DFT results

AuInPd2 (P4mm); PBEsol; lowest optical phonon at the zone centre (negative if imaginary) 94.14 cm⁻¹